According to r2SCAN+rVV10, gamma-MoC (P-6m2) (+2% biaxial strain in the (0001) plane, other dimensions held) has a theoretical bandgap of 0.00 eV. Measurements on unstrained MoC (phase not stated) find a band gap of 0 eV (a metal, no gap). According to DFT (LDA), orthorhombic Na<sub>2</sub>AgAuF<sub>8</sub> (Fmmm, No. 69) has a theoretical bandgap of 0.96 eV. According to DFT-HSE06, BeZnSeTe (R3m) (+3% uniaxial strain along [1-100]) has a theoretical bandgap of 2.23 eV. According to HSE06+D3, γ′-GaSe (-4.5% biaxial strain parallel to (0001), zero out-of-plane strain) has a theoretical bandgap of 2.22 eV. When unstrained GaSe (2H) is measured, the band gap is 2.1 eV (indirect). At the r2SCAN+SOC level, tetragonal Sn<sub>8</sub>CSi (I-4, No. 82) shows a theoretical bandgap of 0.00 eV. According to DFT-HSE06, orthorhombic WNbC<sub>2</sub> (Pmm2, No. 25) (cell parameters taken from WMoC<sub>2</sub>) has a theoretical bandgap of 0.00 eV. At the DFT-HSE06 level, Sb3O4Br (P4/mmm) shows a theoretical bandgap of 1.52 eV. According to DFT-PBEsol, HfTaV (Imma) has a theoretical bandgap of 0.00 eV.